Computed values

1. Au1 Ba2 Si1 (space group R3m), (11-20)-oriented surface, 6.7 Å thick film: HSE06 calculated E_gap 0.0 eV
2. Al1 As1 Ga1 P1 (space group P3m1), (11-20)-oriented surface, 5.9 Å thick film: HSE06 average nearest-neighbour interatomic distance 2.357 Å, separation of the film's two opposite outermost atomic planes 4.447 Å, shortest nearest-neighbor distance 2.302 Å
3. ecandrewsite (ZnTiO3), Y on the Ti site, substituted fraction x = 1/8: r2SCAN substitution energy E_sub 2.3 eV
4. Bi1 In1 (space group P4/nmm): AM05 electronic DOS in a window of about ±0.4 eV centered on the Fermi energy 0.353 states/eV per atom
5. GaAlSeS (space group P3m1), sheet, 1 layer: r2SCAN+D3(BJ) cleavage energy Ecl 0.3 J/m²
6. Fe2AlSi (space group Pm-3m), neutral Al vacancy (8-fold site), 32-atom cell, from the pure elements: PBEsol formation enthalpy 3.3 eV
7. Li3 O4 U1 (space group I4/mmm), (100)-oriented surface, 6.7 Å thick film: PBEsol largest local spin magnetic moment μ_spin 0.927 Bohr magnetons
8. C2 N1 Ta1 Ti2 (space group P-3m1), (10-10)-oriented surface, 10.6 Å thick film: r2SCAN calculated E_gap 0.0 eV